Calculated properties

Hf4ZnSn in P4/mmm, 1 + 1 superlattice by SCAN -> density of states within about 0.4 eV of the Fermi level 0.592 states/eV per atom
tetragonal PtNiYbAs2 in P4/mmm, No. 123, SL with (m, n) = (2, 2) by DFT-PBEsol -> volume 17.1 Å³/atom
orthorhombic Ag4Mg6SrBa in Pmmm, No. 47, SL with (m, n) = (1, 1) by v2-sregTM -> density of states within about 0.4 eV of the Fermi level 0.556 states/eV per atom
tetragonal In2LiAsS2 in I-4m2, No. 119 by DFT-PBEsol -> formation energy -0.68 eV/atom
tetragonal Ti4CO2N in P4/mmm, No. 123, SL with (m, n) = (2, 2) by LAK (remark: doubtful: it includes the strain energy of another functional's geometry) -> formation energy -1.96 eV/atom
tetragonal TiGeO4 in I41/a, No. 88 by PBEsol0 -> calculated band gap 4.99 eV
Ti2AgAu in P2/m, 4 + 4 superlattice by DFT (r2SCAN) -> volume 17.0 Å³/atom
LaFI2, freestanding sheet, bilayer, parallel stacking, I over I by HSE12 -> ionization energy 7.37 eV
orthorhombic Ir2FeCr in Pmm2, No. 25, SL with (m, n) = (1, 1) by DFT-PBEsol -> density of states within about 0.4 eV of the Fermi level 0.938 states/eV per atom
A15 V3Au in Pm-3n by WC -> calculated band gap 0.00 eV; vs lab value: band gap = 0 eV (A15, a metal, no gap)
FeNiAu2 in P4mm by PBEsol+SOC -> density of states within about 0.4 eV of the Fermi level 0.792 states/eV per atom, largest spin moment on one atom 2.764 μB, largest orbital moment on one atom, in size 0.063 μB
cubic SnInNb6 in Pm-3, No. 200, SL with (m, n) = (1, 1) by TM (remark: doubtful: the average over energy may be far from the value at the Fermi level itself, and can even change the other way) -> density of states within about 0.4 eV of the Fermi level 1.249 states/eV per atom
hexagonal In3OsHf2 in P63/mmc, No. 194 by PET-OMAD-S (machine-learned potential) -> bulk modulus 138 GPa
orthorhombic Sr2SiGeO6 in Pmma, No. 51, SL with (m, n) = (2, 2) by DFT-PBEsol -> hole mass (harmonic mean over directions) 1.061 m_e, shear modulus (Hill average) 140.7 GPa, Young's modulus (Hill average) 341.5 GPa, median energy of the optical transitions 10.14 eV, Poisson's ratio (Hill average) 0.214, longitudinal speed of sound in a polycrystal 8.066 km/s
monoclinic CuFeSr2O4 in C2/m, No. 12, SL with (m, n) = (2, 2) by WC (remark: not the ground state) -> net magnetic moment 0.38 μB/atom
trigonal Ir6NbTa in P-3m1, No. 164, SL with (m, n) = (2, 2) by mBEEF -> formation energy -0.70 eV/atom